Calculated properties

Calculations on ScInN$_2$ (10$\bar{1}$0) (R$\bar{3}$m, no. 166) (5.6 Å film) with DFT-LDA yield a work function of 4.67 eV.
With RPBE, we obtain for In substituting for Rh (site 1 of 2) in Rh3IrO8 (C2/m) (1 in 6) a density of states within about 0.4 eV of the Fermi level of 0.549 states/eV per atom.
With GGA-PBEsol, we obtain for a freestanding sheet of Hf$_2$S$_3$Se an electron affinity of 5.20 eV.
Calculations on the (010) surface of Bi3Sb (Cm) (4.5 Å film) with GGA-PBE yield a calculated band gap of 0.00 eV.